Simulation summary

Compound; Space group; System; Functional; Remark; Result; experiment
ordered AlP0.5As0.5; P-6m2, no. 187; (11-20) slab, 9.1 Å slab; PET-OMAD-S (machine-learned potential); -; surface formation energy 0.47 J m⁻²; -
CuPbF6; P-1, no. 2; Au_{Cu} center, 1 out of 4; GGA-PBEsol; -; largest atomic spin magnetic moment 0.668 μ_B; -
Pb2As3O6Br; P2_1/m, no. 11; Si_{As} center (site 1 of 3), 1 out of 12; BEEF-vdW; -; "total magnetic moment per cell 1 μ_B; largest atomic spin magnetic moment 0.142 μ_B"; -
AuCu4; Immm, no. 71; neutral Au_{Cu} center (next to 1 Au and 11 Cu), supercell size: 35 atoms, chemical potential limit: Cu-rich; r2SCAN+SOC; doubtful: it includes the strain energy of another functional's geometry; defect formation enthalpy ΔHf -0.08 eV; -
MgZr3Sc3Sn; Pm, no. 6; -; PET-OMat-S (machine-learned potential); -; ΔHf -0.18 eV per atom; -
InGa2AlAs4; C2/m; -; r²SCAN; -; density of states N(E) averaged over approximately EF ± 0.4 eV 0.344 states/eV per atom; -
MoBr4; C2/m; -; r2SCAN+rVV10; -; "cell length a 12.20 Å; b lattice parameter 6.928 Å; unit cell dimension c 8.612 Å"; -
α-RuP4; P21/c; (010) surface, 7.0 Å film; HSEsol; -; computed electronic band gap 0.68 eV; bulk RuP4 (r, CdP4 type, P21/c): band gap = 0.38 eV (powder, 300 to 500 K, thermal gap, twice the resistivity activation energy, resistivity vs temperature)